Computed values

Calculations on the removal of one surface atom as SiF(g) on Si0.5Ge0.5(100)-(2×1), with one Cl on each dimer atom, after replacing 0.8 Cl per nm² by F (1.23 nm² cell) with rev-vdW-DF2//r²SCAN+rVV10 (remark: not checked against measurements; an upper bound; one random arrangement of the alloy) yield a removal energy (at the easiest site found, with any ligands taken from the surface) of 4.89 eV.

With RPBE//r²SCAN+rVV10, we obtain for the removal of one surface atom as SiCl4(g) on H-terminated Si(111) (one H per top Si atom) with 3.5 HCl per nm² adsorbed (surface unit cell of 1.15 nm²) (remark: not checked against measurements; a rebuilt layer, which a real surface needn't reach; an upper bound) a removal energy (at the easiest site found, with any ligands taken from the surface) of 1.69 eV.

With HSE06//r²SCAN+rVV10, we obtain for the removal of one surface atom as HfCl4(g) on hydroxylated monoclinic HfO2(001), with 7.6 bridging OH per nm², after replacing 5.7 OH per nm² by Cl (1.05 nm² cell) (remark: not checked against measurements; an upper bound) a removal energy (at the easiest site found, with any ligands taken from the surface) of 2.56 eV.

With RPBE//r²SCAN+rVV10, we obtain for the removal of one surface atom as Al(g) on aluminum (100) surface, bare before adsorption, with 12.6 × 10¹⁴ O atoms/cm² adsorbed (surface unit cell of 1.27 nm²) (remark: not checked against measurements; a rebuilt layer, which a real surface needn't reach; an upper bound) a removal energy (at the easiest site found, with any ligands taken from the surface) of 5.10 eV.

With r²SCAN+rVV10, we obtain for the removal of one surface atom as Cu(g) on copper (110) surface, bare before adsorption, with 8.4 × 10¹⁴ I atoms/cm² adsorbed (surface unit cell of 0.72 nm²) (remark: not checked against measurements; a rebuilt layer, which a real surface needn't reach; an upper bound) a removal energy (at the easiest site found, with any ligands taken from the surface) of 4.31 eV.

Calculations on the removal of one surface atom as GeH3(g) on H adsorbed on clean Ge(100)-p(2×2) with tilted dimers, 12.5 atoms/nm² (surface unit cell of 1.28 nm²) with HSE06//r²SCAN+rVV10 (remark: not checked against measurements; a rebuilt layer, which a real surface needn't reach; an upper bound) yield a removal energy (at the easiest site found, with any ligands taken from the surface) of 2.57 eV.